Calculated properties

crystal; space group; case; method; remark; result; observed
(010)-oriented GaAl2N3 surface; Cc, #9; 4.7 Å film; DFT-r2SCAN; -; electron affinity 3.53 eV; -
(11-20)-oriented HgInPSe surface; R3m, #160; 6.3 Å film; DFT-HSE06; -; calculated electronic band gap 1.72 eV; -
Ca2Zn4AlSn3; C222, #21; -; DFT-r2SCAN; -; mean atomic volume 22.0 A^3/atom; -
ordered Hf3.5Ti0.5Mo3; Pm, #6; -; DFT-PBEsol; -; mean atomic volume 17.9 A^3/atom; -
Pt2SSe3; -; P substituting for Se (site 2 of 2) in a sheet, 1 in 12; DFT-PBEsol; -; work function 5.30 eV; -
InS; R-3m, #166; ultrathin sheet, 4 layers; r²SCAN+D3(BJ); -; calculated electronic band gap 1.43 eV; bulk InS (orthorhombic, Pnnm): band gap 1.9 eV
Pd7ZnAs2Te2; I4/mmm, #139; Pb at the As position, 1 in 4; DFT-PBEsol; -; substitution energy 0.79 eV; -
(0001)-oriented La2Pd6P surface; R-3m, #166; 5.7 Å film; DFT-HSE06; -; calculated electronic band gap 0.00 eV; -
V3SiC; Pnma, #62; -; DFT-HSE06; doubtful: it includes the strain energy of another functional's geometry; ΔH_f -0.73 eV per atom; -
Mn2CoO6; C2/m, #12; ultrathin sheet, 1 layer; DFT-r2SCAN; not the ground state; electron affinity 7.67 eV; -
Sc4Rh7Ge6; Im-3m, #229; Ga at the Ge position, 1 in 12; PET-OMat-S (machine-learned potential); -; substitution energy 0.28 eV; -
Li2BaGeO4; I-42m; (100) surface, 10.8 Å film; DFT-HSE06; -; electron affinity 2.28 eV; -
ordered In0.5Al0.5P0.75Sb0.125As0.125; Cm, #8; -; DFT-r2SCAN; -; calculated electronic band gap 0.52 eV; -
CaPd6In6; C2/m, #12; neutral Pd vacancy defect (site 2 of 2), 26-atom cell; DFT-HSE06; -; density of states within about 0.4 eV of the Fermi energy 0.394 states/eV per atom; -
(110)-oriented MgNi2Ga surface; P4/mmm, #123; 4.1 Å film; DFT (LDA); -; work function 4.32 eV; -
(100)-oriented Cs2IrFCl5 surface; I4mm, #107; 7.1 Å film; DFT-HSE06; -; largest atomic spin magnetic moment 0.587 Bohr magnetons; -